First-principles data

Cu2La2CaO6 [I4/mmm, No. 139]; r2SCAN; electrons per atom (filled shells, La 5d): 1.2; band centre from the valence band top (filled shells, La 5d): -3.29 eV; electrons per atom (filled shells, La 4f): 0.2; band centre from the valence band top (filled shells, La 4f): -2.42 eV; electrons per atom (filled shells, Cu 3d): 9.2; band centre from the valence band top (filled shells, Cu 3d): -2.78 eV
Fe3Cr3GeAs2 [P-62m, No. 189]; r2SCAN; electrons per atom (filled shells, Ge 4p): 3.4; band centre from the Fermi level (filled shells, Ge 4p): -4.00 eV; electrons per atom (filled shells, As 4s): 1.6; band centre from the Fermi level (filled shells, As 4s): -12.20 eV; electrons per atom (filled shells, As 4p): 4.0; band centre from the Fermi level (filled shells, As 4p): -4.42 eV
CoSrSbO5 [C2/c, No. 15]; r²SCAN+U; electrons per atom (filled shells, O 2p): 5.1; band centre from the valence band top (filled shells, O 2p): -2.39 eV
C10H10CdCl2N2S2 [Fdd2, No. 43]; r²SCAN+rVV10; electrons per atom (filled shells, C 2p): 2.7; band centre from the valence band top (filled shells, C 2p): -5.40 eV; electrons per atom (filled shells, S 3p): 4.5; band centre from the valence band top (filled shells, S 3p): -1.76 eV; electrons per atom (filled shells, Cl 3p): 5.7; band centre from the valence band top (filled shells, Cl 3p): -1.80 eV
Zn8Ni4La [I4/mmm, No. 139]; r2SCAN; electrons per atom (filled shells, Zn 3d): 10; band centre from the Fermi level (filled shells, Zn 3d): -7.46 eV
Ga16Pd7Zr6 [Fm-3m, No. 225]; r2SCAN; electrons per atom (filled shells, Ga 4p): 2.2; band centre from the Fermi level (filled shells, Ga 4p): -3.92 eV
Ir2RuMn [P4/mmm, No. 123]; r2SCAN; electrons per atom (filled shells, Mn 3d): 5.6; band centre from the Fermi level (filled shells, Mn 3d): -2.98 eV; electrons per atom (filled shells, Ru 4d): 7.2; band centre from the Fermi level (filled shells, Ru 4d): -3.17 eV; electrons per atom (filled shells, Ir 5d): 7.9; band centre from the Fermi level (filled shells, Ir 5d): -3.61 eV
AgPd3Ba6 [P21/m, No. 11]; r2SCAN; electrons per atom (filled shells, Ba 5p): 6.0; band centre from the Fermi level (filled shells, Ba 5p): -14.29 eV; electrons per atom (filled shells, Pd 4d): 9.7; band centre from the Fermi level (filled shells, Pd 4d): -2.87 eV; electrons per atom (filled shells, Ag 4d): 9.9; band centre from the Fermi level (filled shells, Ag 4d): -4.86 eV
In4Pt2LaSr [Amm2, No. 38]; r2SCAN; electrons per atom (filled shells, In 5s): 1.2; band centre from the Fermi level (filled shells, In 5s): -5.79 eV; electrons per atom (filled shells, In 5p): 2.2; band centre from the Fermi level (filled shells, In 5p): -2.81 eV
CoP2O6 [C2/c, No. 15]; r²SCAN+U; electrons per atom (filled shells, Co 3d): 7.1; band centre from the valence band top (filled shells, Co 3d): -2.23 eV; electrons per atom (filled shells, P 3p): 1.1; band centre from the valence band top (filled shells, P 3p): -6.64 eV; electrons per atom (filled shells, O 2p): 5.0; band centre from the valence band top (filled shells, O 2p): -4.02 eV
SnAlAg2S4 [I-4, No. 82]; r2SCAN; electrons per atom (filled shells, Ag 4d): 9.8; band centre from the Fermi level (filled shells, Ag 4d): -3.92 eV; electrons per atom (filled shells, Al 3p): 1.6; electrons per atom (filled shells, Sn 5s): 1.6; band centre from the Fermi level (filled shells, Sn 5s): -6.85 eV; electrons per atom (filled shells, Sn 5p): 1.7
CrV [Imma, No. 74]; r2SCAN; electrons per atom (filled shells, V 3d): 3.9; band centre from the Fermi level (filled shells, V 3d): -1.59 eV; electrons per atom (filled shells, Cr 3d): 5.2; band centre from the Fermi level (filled shells, Cr 3d): -1.71 eV
Ag2Mg2TeO6 [C2/m]; r2SCAN; electrons per atom (filled shells, Ag 4d): 9.8; band centre from the valence band top (filled shells, Ag 4d): -2.65 eV; electrons per atom (filled shells, Te 5s): 0.7; band centre from the valence band top (filled shells, Te 5s): -10.22 eV; electrons per atom (filled shells, Te 5p): 1.2; band centre from the valence band top (filled shells, Te 5p): -6.31 eV
Ba3H5I [Cmcm]; r2SCAN; electrons per atom (filled shells, Ba 5p): 6.0; band centre from the valence band top (filled shells, Ba 5p): -12.06 eV; electrons per atom (filled shells, H 1s): 1.6; band centre from the valence band top (filled shells, H 1s): -1.22 eV; electrons per atom (filled shells, I 5p): 5.7; band centre from the valence band top (filled shells, I 5p): -2.66 eV
Ir3RhSr2As4 [P-4m2, No. 115]; r2SCAN; electrons per atom (filled shells, As 4p): 3.6; band centre from the Fermi level (filled shells, As 4p): -4.52 eV
TaSn2Tl3Se6 [C2/m, No. 12]; r²SCAN+rVV10; electrons per atom (filled shells, Ta 5d): 3.6; electrons per atom (filled shells, Se 4p): 4.5; band centre from the valence band top (filled shells, Se 4p): -3.41 eV